Calculated properties

At the BEEF-vdW level, Sc2Rh4ZnAgB in I4mm, No. 107 shows a ΔHf of -0.64 eV atom⁻¹. According to BEEF-vdW, Hf substituting for Ru in RuO2 in Pa-3 (1 in 8) (remark: doubtful: it includes the strain energy of another functional's geometry) has a substitution energy E_sub of -6.19 eV. At the N12-SX level, the (11-20) surface of Ti3Pt2NiGe3 in P3m1 (4.1 Å film) shows a calculated smallest valence-to-conduction band gap at the same k-point of 0.697 eV. According to PBEsol, a (110) film of ScAu (thickness of about 14 Å, with substitution of the outermost Sc by Mn) has a mean distance to the closest neighbouring atom of 2.794 Å, a thickness between the outermost atoms of 11.66 Å and a distance from a substituted site to the nearest host atom in the film of 2.812 Å. According to r²SCAN+rVV10, iron at the silicon position (FeSi) (site 1 of 2) in keatite (SiO2) in P4_32_12, No. 96 (1-in-12 replacement) (remark: doubtful: it relaxed to a cell whose proportions differ from the given one's by over 8%) has a total magnetization of the cell of 4 μ_B and a maximum atom-resolved spin moment of 2.969 μ_B. According to PET-OMat-S (machine-learned potential), a (110)-oriented surface of Nb2VMo in F-43m, No. 216 (slab thickness = 6.7 Å) has a surface energy per unit area of 2.23 J/m^2. At the PBEsol level, a neutral arsenic-on-gallium antisite (AsGa) (site 1 of 2) in ordered In0.5Ga0.5As in I-42m, No. 121 (supercell size: 32 atoms) shows a calculated energy gap between occupied and unoccupied states of 0.000 eV. According to HSE06, lutetium at the palladium position (LuPd) in pyrite-type PdN2 (1-in-8 replacement) has a calculated energy gap between occupied and unoccupied states of 0.000 eV. At the LDA level, ordered Sr0.5Ca0.5Ag2GeS4 in P222, No. 16 shows an average volume per atom of 20.5 Å³ per atom. At the PBEsol level, a neutral titanium vacancy (VTi) (next to 3 C and 3 N) in ordered Hf0.5Ti1.5CN in R-3m, No. 166 (supercell size: 32 atoms) shows a N(E) within ~0.4 eV of EF of 0.283 states/eV per atom. At the TASK level, a neutral magnesium vacancy (VMg) in MgPd2Ag in P4/mmm, No. 123 (supercell size: 32 atoms) shows a N(E) within ~0.4 eV of EF of 0.305 states/eV per atom. At the HSE06 level, barium at the potassium position (BaK) in ordered K0.5Na0.5SrCl3 in R3, No. 146 (1-in-4 replacement) (remark: doubtful: it includes the strain energy of another functional's geometry) shows a substitution energy E_sub of 1.11 eV. At the LDA level, a (11-20)-oriented surface of TlCdAsBr6 in P312, No. 149 (slab thickness = 3.5 Å) shows a calculated smallest valence-to-conduction band gap at the same k-point of 2.192 eV. At the PET-OMat-S (machine-learned potential) level, a neutral barium vacancy (VBa) in BaCuBiAs in P4/nmm, No. 129 (32-atom supercell, elemental reference states) shows an E_f of 3.32 eV. At the rev-vdW-DF2 level, a neutral hafnium vacancy (VHf) (11-fold site) in Hf6GaBi2 in P-62m, No. 189 (27-atom supercell, elemental reference states) (remark: doubtful: it includes the strain energy of another functional's geometry) shows an E_f of 1.94 eV. According to r²SCAN+D3(BJ), a sheet of Sn4PtS5Se5 in Cm, No. 8 (N = 2 layers) has a mean distance to the closest neighbouring atom of 2.550 Å, a thickness between the outermost atoms of 9.487 Å and an average spacing between adjacent layers of 6.092 Å. According to r²SCAN+D3(BJ)+SOC, Pd3Au4AgSn8 in P-3m1, No. 164 has a N(E) within ~0.4 eV of EF of 0.355 states/eV per atom. According to revTPSS, ordered PtS1.5Te0.25Se0.25 in Cm, No. 8 has a calculated band gap Eg of 0.15 eV. According to r2SCAN, SrNi2Zn3 in Cmcm, No. 63 has a lattice parameter a of 9.990 Å, a cell length b of 7.924 Å, a lattice parameter c of 5.135 Å, a density ρ of 6.555 g cm⁻³, a mean distance to the closest neighbouring atom of 2.546 Å and an avg. distance from Sr to its 21 NNs of 3.441 Å. According to rVV10, a sheet of Nb2CSe2 in R-3m, No. 166 (N = 3 layers) has a N(E) within ~0.2 eV of EF of 0.244 states/eV per atom. According to LDA, iridium at the magnesium position (IrMg) in CaIrO3-type MgSiO3 (1-in-6 replacement) (remark: doubtful) has a calculated largest eigenvalue gap in the neighborhood of the Fermi level of 1.252 eV. As measured, undoped MgSiO3 (enstatite, Pbca) has a band gap of 8.8 eV (300 K, normal-incidence specular reflectance). At the PBEsol level, the (101) surface of Rh3Si in I4/mcm (8.6 Å film) shows an E_vac − EF of 4.98 eV. According to DD-r²SCANH, the neutral vacancy (VSi) (site 2 of 3) in Si in C2/m, No. 12 (supercell size: 54 atoms) has a maximum atom-resolved spin moment of 0.232 μ_B. At the PBEsol level, the (11-20) surface of Pb2TaRuO6 in R-3 (5.6 Å film) shows an EA of 3.97 eV.